Formula	Space group	Case	Method	Remark	Result
rhombohedral Ga3As2Sb	R3	neutral Ga-site vacancy (VGa) (site 4 of 4), 24-atom cell	r2SCAN meta-GGA	doubtful: the moment doesn't fit the electron count, so bands are partly filled on this k-mesh	total magnetic moment per cell 1.522 Bohr magnetons; largest atomic spin magnetic moment 0.168 Bohr magnetons
tetragonal Sc3Ir2Sn	P4/mmm	neutral O interstitial defect (O_i), 24-atom cell, from the pure elements	DFT (PBEsol)	-	formation energy -3.30 eV
monoclinic BaYMnS4	P2_1/m	Ba-site Ca (CaBa), 1 in 4	DFT (PBEsol)	-	substitution energy E_sub 0.75 eV
monoclinic Li10Ga2SeS7	Pm	far pair	r2SCAN+SOC	-	calculated largest energy gap near the Fermi level 3.219 eV; calculated occupied-unoccupied gap 3.219 eV
tetragonal Ba2GaAl4Si3	P-4m2	-	optB86b-vdW	-	DOS near EF (about ±0.4 eV) 0.370 states/eV per atom
monoclinic BaMg4In8	C2/m	neutral N interstitial defect (N_i), 26-atom cell	GAM	-	DOS near EF (about ±0.4 eV) 0.407 states/eV per atom
orthorhombic TaNbMoP3	Amm2	-	PET-MAD-S 1.6 (machine-learned potential)	-	lowest q = 0 optical phonon frequency ν_opt (minus sign if imaginary) 100.1 cm-1
tetragonal Ba2IrO4	I4/mmm	-	HSE06 hybrid DFT	-	DOS near EF (about ±0.2 eV) 0.338 states/eV per atom
orthorhombic Ta2CoIrGe2	Pmc2_1	-	DFT-LDA	doubtful: it includes the strain energy of another functional's geometry	excess enthalpy over a mechanical mixture of Pnma TaCoGe and Pnma TaIrGe -0.864 meV/atom
rhombohedral Hf5Ga2N3	R-3m	neutral Ga-site vacancy (VGa), 40-atom cell	r2SCAN meta-GGA	-	mean outward relaxation of the nearest neighbours around the defect -0.023 Å; largest atomic shift in the host crystal 0.071 Å
hexagonal TiSe	P-6m2	(11-20) surface, 10.1 Å film	r2SCAN+SOC	-	E_vac − EF 3.79 eV
orthorhombic Cu3Pd3Au6In4	Fmmm	-	PET-OMAD-S (machine-learned potential)	doubtful: the cell and its end members may not have kept one structure	excess enthalpy over a mechanical mixture of Pmmm Pd3Au3In2 and Pmmm Cu3Au3In2 -5.415 meV/atom
La2AsSe	I41/amd	-	MS1	-	DOS near EF (about ±0.2 eV) 0.388 states/eV per atom
K4PtP2	R-3m	-	DFT (PBEsol)	doubtful: a missing or small moment may come from starting with too little spin, or none	DOS near EF (about ±0.4 eV) 0.646 states/eV per atom
monoclinic MgCd2ZnO4	P2/m	neutral Zn-site vacancy (VZn), 32-atom cell	HSE06 hybrid DFT	doubtful: the run may have ended in a false, metastable or unconverged electronic or spin state	calculated largest energy gap near the Fermi level 2.191 eV; calculated occupied-unoccupied gap 0.000 eV
triclinic SiO2	P1	neutral Si-site vacancy (VSi) (site 3 of 3), 48-atom cell, O-rich	r2SCAN meta-GGA	doubtful: two programs disagree under PBEsol	formation energy 3.69 eV
orthorhombic Hf8Au2SiGeC4	Imm2	-	r2SCAN meta-GGA	-	density 12.77 g/cm3; mean NN distance 2.425 Å; a-axis length 3.289 Å; b 27.38 Å; c-axis length 5.693 Å; mean Ge–neighbor distance (6 nearest neighbors) 2.828 Å
orthorhombic Ca2Ag5Zn5	Pmmm	neutral Ca-site vacancy (VCa) (next to 6 Ag and 12 Zn), 24-atom cell	HSE06 hybrid DFT	-	DOS near EF (about ±0.4 eV) 0.367 states/eV per atom
orthorhombic Au3Ga2Al	Pmmn	(001) surface, 10.5 Å film	r2SCAN meta-GGA	-	DOS near EF (about ±0.2 eV) 0.253 states/eV per atom
trigonal Zr3VIn2C2	P3m1	-	DFT-LDA	doubtful: it includes the strain energy of another functional's geometry	ΔEf -0.64 eV/atom
cubic TiMnRhGe	F-43m	(110) surface, 12.6 Å film	DFT (PBEsol)	-	E_surf 2.19 J/m2
HfIn2	-	(001) surface slab, about 13 Å thick, with Al for the outermost In	DFT (PBEsol)	-	E_vac − EF 4.04 eV
triclinic Ge6SSe3Te2	P1	Te-site As (AsTe) (site 2 of 2), 1 in 8	DFT (PBEsol)	-	substitution energy E_sub 0.49 eV
cubic Ni4AgIn	F-43m	Ni-site Au (AuNi), 1 in 16	DFT (PBEsol)	not the ground state; doubtful	a-axis length 6.822 Å; mean dopant–neighbour distance over the 6 closest atoms 2.504 Å; change in average atomic volume 2.941 %
monoclinic CeY3S6	P2_1/m	(010) surface, 3.9 Å film	HSE06 hybrid DFT	-	largest atomic spin magnetic moment 0.987 Bohr magnetons
tetragonal LaVO4	I4_1/a	(001) surface, 5.9 Å film	DFT-LDA	doubtful: it includes the strain energy of another functional's geometry	E_surf 0.83 J/m2
tetragonal Rb2NaLiTe2	P-4m2	-	DFT (PBEsol)	-	average electron effective mass 0.22 mₑ
cubic Ca6Mg2N	Fm-3m	-	DFT (PBEsol)	-	isotropic Poisson ratio (VRH) 0.292; polycrystalline longitudinal sound velocity 4.982 km/s; polycrystalline transverse sound velocity 2.698 km/s; Debye characteristic temperature from elastic data 290.1 K
perovskite KNiF3	-	Ni-site In (InNi), 1 in 6	DFT (PBEsol)	-	substitution energy E_sub -0.85 eV
monoclinic La3Y2Se6	C2/m	Se-site S (SSe) (next to 3 Y), 1 in 18	rVV10	doubtful: it relaxed to a cell whose proportions differ from the given one's by over 8%	DOS near EF (about ±0.4 eV) 0.377 states/eV per atom
monoclinic TiTaO4	P2_1/c	(010) surface, 9.4 Å film	r2SCAN meta-GGA	-	valence band maximum below the vacuum level 4.57 eV
hexagonal RhIn2	P-62m	(10-10) surface, 12.8 Å film	HSE06 hybrid DFT	-	DOS near EF (about ±0.2 eV) 0.374 states/eV per atom